Simulation summary

DFT-HSE06 predicts that Mg4Hg6Te5S3Se2 [C2] has an energy of mixing from Mg2Hg3S4Se and Mg2Hg3Te4Se in the I-4m2 structure of 34.84 meV/atom.